Computed values

[r2SCAN meta-GGA] Mg2Mn2Ta2O9 [P-3c1]: maximum magnetic moment on an individual atom = 4.13 Bohr magnetons, magnetization = 0.00 T, ferromagnetic stabilization energy relative to the lowest competing magnetic order = -45 meV per magnetic atom
[r2SCAN meta-GGA] Y2InN [Cmcm], neutral N vacancy: vacancy-induced change in total magnetic moment = 0.44 Bohr magnetons
[r2SCAN meta-GGA] ordered V3Sb0.2P12.8 [C2]: shear modulus = 61 GPa, modulus of elasticity in tension = 147 GPa
[r2SCAN+D4] TaTeS [P-3m1]: area-normalized exfoliation energy = 18.5 meV/Å², exfoliation energy without dispersion correction = 5.1 meV/Å²
[DFT (PBEsol)] Ti3B2 [P4/mbm], (111) surface: surface energy γ = 2.86 J m⁻²
[r2SCAN meta-GGA] RbFe2P2 [I4/mmm], Mg at an interstitial site: relaxation volume of one Mg interstitial = 20.1 Å^3, change in total magnetization of the cell upon insertion of one Mg atom = 0.97 Bohr magnetons
[r2SCAN meta-GGA] Ni6SiS2 [I4mm]: shear modulus = 70 GPa, modulus of elasticity in tension = 182 GPa
[the study of doping limits (r2SCAN+rVV10, against HSE06's band edges)] ordered Ga0.75Al0.25Sb [P-43m]: upper limit of the Fermi level under n-type doping, measured down from the CBM = -0.08 eV, E_pin(p-type) − E_VBM = -0.74 eV, doping limit (lesser of n-type and p-type) = -0.74 eV
[r2SCAN+rVV10] wakefieldite (YVO4): depth of the electron polaron state below the conduction band minimum = 1.21 eV, stabilization energy due to electron self-trapping = 0.35 eV, energy level below the CBM of an electron self-trapped on V = 1.21 eV
[HSE06 with spin-orbit coupling] SnGe7Te8 [R3m]: E_g^dir − E_g (HSE06+SOC) = 0.00 eV
[r2SCAN meta-GGA] Nd5Si3C [P63/mcm]: formation enthalpy = -0.57 eV/atom
[r2SCAN meta-GGA] FeB-type YNi (001) [Pnma], spin polarisation off: surface energy γ = 1.28 J m⁻²
[r2SCAN, without spin-orbit coupling, over all directions] 3C-SiC [F-43m]: electron effective mass m* = 0.30 m_0 [experimental value: electron mass 0.31 m_e (zincblende)]
[the study of doping limits (r2SCAN+rVV10, against HSE06's band edges)] orthorhombic MgGeN2: upper limit of the Fermi level under n-type doping, measured down from the CBM = 0.64 eV, E_pin(p-type) − E_VBM = 1.13 eV, higher of the two doping limits, each measured into the gap from its band edge = 1.13 eV
[r2SCAN meta-GGA] Zr3WN6 [Ia-3]: crystallographic density D_x = 7.20 g cm⁻³, energy above the convex hull of competing phases = 26 meV per atom, cohesion energy = 6.76 eV/atom
[r2SCAN+rVV10] laitakarite (Bi4Se3): crystallographic density D_x = 8.28 g cm⁻³, energy above the convex hull of competing phases = 5 meV per atom, cohesion energy = 2.90 eV/atom, N(E_F) = 0.05 per eV per atom